formula; space group; case; method; remark; result
bare Ru(0001); -; "surface Ru atom (bonded to 9 Ru, and to Ru of the adsorbate; level with the adsorbate-free surface's top heavy atom; one of 2 alike) beside intact adsorbed RuCp2, coverage 0.99 per nm²"; PBEsol ΔSCF on r2SCAN+rVV10 geometries; "its lab check passed, but had no case like this; partly dissociated, with a bond stretched by over 18%"; "Ru 3d5/2 BE (vs. E_F, one-point calibration to experiment) 279.76 eV; Ru 3d5/2 core-level shift with respect to the substrate line -0.23 eV"
hexagonal TaN; P-6m2; Rh diffusion by exchange with a vacancy, N-site substitutional–vacancy pair, vacancy also on the N site; PBEsol on r2SCAN geometries; not checked against measurements; solute–vacancy binding enthalpy at 0 K (positive when the pair is bound) 1.07 eV
Br-terminated Si(100)-(2×1) (one Br per dimer atom); -; reacted MoO2Cl2 (turned into BrCl2MoO2 (with Br from the slab, on Si)), 0.85 nm⁻² coverage; r2SCAN on r2SCAN+rVV10 geometries; other products may be lower; adsorbate-induced vacuum level shift relative to the adsorbate-free surface 0.09 eV
decomposition of adsorbed Ir(CH2CHCH2)(CO)3 to adsorbed Ir(CO)3 and adsorbed CH2CHCH2 on Ir(111) with 7.4 preadsorbed O atoms per nm²; -; in-plane cell area 1.61 nm²; harmonic transition-state theory on RPBE//rev-vdW-DF2; "the barrier may be far too high, as the path may not begin at the reactant's lowest pose; a lower path, on which other bonds change too, may exist; may be too fast, as any rise to the separated fragments isn't counted"; log10 of the reactive sticking coefficient at 300 °C, neglecting site blocking by the layer -25.5